DFT results

We ran BEEF-vdW on EuKPSe4 in P21/m and found that its Eu spin moment is 6.86 μ_B.

We ran revPBE on Fe5Eu3O12 in Ia-3d and found that its Eu spin moment is 6.18 μ_B and its Fe spin moment is 3.56 μ_B.

We ran DFT (PBE) on Ga2EuSe4 in Fddd and found that its Eu spin moment is 6.84 μ_B.

When Eu3In2P4 in Pnnm is calculated with r2SCAN meta-GGA, the Eu spin moment is 6.79 μ_B.